ωB97X-D3(BJ) predicts that gaseous WCl5(OSiMe3) (name: pentachloro(trimethylsiloxo)tungsten) has a Hirshfeld charge on the W atom of 0.64 e, a least positive Hirshfeld charge on one Cl atom of -0.14 e, a most positive Hirshfeld charge on one Cl atom of -0.12 e and a Hirshfeld charge on the trimethylsiloxo ligand of 0.04 e.
ωB97X-D3(BJ) gives gaseous W(CO)5(PMe3)⁻ (doublet, anion of: pentacarbonyl(trimethylphosphine)tungsten) (remark: more diffuse functions might bind the anion more) a Hirshfeld charge on the W atom of -0.05 e, a least positive Hirshfeld charge on one carbonyl ligand of -0.24 e, a most positive Hirshfeld charge on one carbonyl ligand of -0.15 e, a Hirshfeld charge on the trimethylphosphine ligand of 0.13 e, a Hirshfeld spin population on the W atom of -0.02 and a lowest Hirshfeld spin population on one carbonyl ligand of -0.03.